DFT results

HfPdAuGa in No. 216; GGA-PBEsol; formation enthalpy -0.6 eV per atom